First-principles data

According to PET-OMAD-S (machine-learned potential), stannite Cu2ZnSiTe4 (space group I-42m) (-1.5% uniaxial strain along [110]) has a lowest q = 0 optical phonon frequency ν_opt (minus sign if imaginary) of 50.11 1/cm.
At the r2SCAN meta-GGA level, CsK₂RbAu₂P₂ (space group Pm) (+2% biaxial strain parallel to (001)) shows a lowest q = 0 optical phonon frequency ν_opt (minus sign if imaginary) of 31.83 1/cm.
According to r2SCAN meta-GGA, Ti₂TaMo₃ (space group Cmmm) has a lowest q = 0 optical phonon frequency ν_opt (minus sign if imaginary) of 119.5 1/cm.
According to MACE-MPA-0 (machine-learned potential), Ag₃AlB₈ (space group P6/mmm) has a lowest q = 0 optical phonon frequency ν_opt (minus sign if imaginary) of -73.28 1/cm.